First-principles data

bare Mo(110) vs. a-SiO$_2$ (4.1 OH/nm²), initial uptake of MoOCl4 with no inhibitor, precursor at 10 Pa
functional: transition-state theory on rev-vdW-DF2//r²SCAN+rVV10 (no better than guessing on published processes)
remark: this method missed its lab check on sticking probabilities; first steps on ideal surfaces, not a film's selectivity; one patch of a glass that a learned potential made; the slab has a lower form; this approach missed its lab check on selectivity; uptake on Mo(110) may be too high
log10 of the uptake rate ratio of Mo(110) to SiO$_2$ at 250 °C: 2.3
log10 of the uptake rate ratio of Mo(110) to SiO$_2$ at 400 °C: 2.9
log10 of the uptake rate ratio of Mo(110) to SiO$_2$ at 550 °C: 3.2